{"compound": "tetragonal SnGaMg₆", "space_group": "P4/mmm", "method": "r2SCAN", "elastic tensor component C11 [GPa]": 86.6, "elastic tensor component C12 [GPa]": 27.5, "elastic tensor component C13 [GPa]": 26.8, "elastic tensor component C33 [GPa]": 86.5, "elastic tensor component C44 [GPa]": 25.5, "elastic tensor component C66 [GPa]": 27.1}
{"compound": "tetragonal MoTaZr₂", "space_group": "P4mm", "method": "r2SCAN", "electric field gradient Vzz at Ta [×10²¹ V/m²]": 13.7, "Ta-site field-gradient asymmetry parameter": 0.00, "Ta quadrupolar coupling constant CQ (absolute value) [MHz]": 1053, "highest Ta NQR frequency [MHz]": 226, "electric field gradient Vzz at Mo [×10²¹ V/m²]": 4.81, "Mo-site field-gradient asymmetry parameter": 0.00}
{"compound": "BaMgAg2In2", "space_group": "P-3m1", "method": "r2SCAN", "barium 5p occupation number per atom": 6.0, "DOS-weighted average of E − EF over occupied Ba 5p states [eV]": -14.09, "silver 4d occupation number per atom": 9.8, "DOS-weighted average of E − EF over occupied Ag 4d states [eV]": -5.18, "indium 5s occupation number per atom": 1.6, "DOS-weighted average of E − EF over occupied In 5s states [eV]": -5.50}
{"compound": "tetragonal Mn₃Nb₂Ti", "space_group": "P4/mmm", "method": "r2SCAN", "net magnetization [μB/atom]": 0.09}
{"compound": "hexagonal TiH₂Br₃", "space_group": "P6₃/mmc", "method": "r²SCAN+U+rVV10", "electron band mass [mₑ]": 7.90}
{"compound": "Sc2Rh5AlB2", "space_group": "P4/mbm", "method": "r2SCAN", "Al quadrupolar coupling constant CQ (absolute value) [MHz]": 4.82, "highest Al NQR frequency [MHz]": 1.45, "electric field gradient Vzz at B [×10²¹ V/m²]": -0.27, "B-site field-gradient asymmetry parameter": 0.78, "B quadrupolar coupling constant CQ (absolute value) [MHz]": 0.266, "highest B NQR frequency [MHz]": 0.146}
{"compound": "La10Ge3Bi3", "space_group": "P-62m", "method": "r2SCAN", "intraband plasma frequency [eV]": 1.79, "root mean square (RMS) electron velocity on the Fermi surface [×10⁵ m/s]": 2.52, "ρ·λ [×10⁻¹⁶ Ω m²]": 44.4, "minimum plasma energy ħω_p [eV]": 1.56, "Drude plasma energy (maximum over directions) [eV]": 2.18, "ρλ product along the best axis [×10⁻¹⁶ Ω m²]": 32.3}
{"compound": "monoclinic Au₂Ni₄Si₇", "space_group": "C2/m", "method": "r2SCAN", "N(EF) [per eV per atom]": 0.14}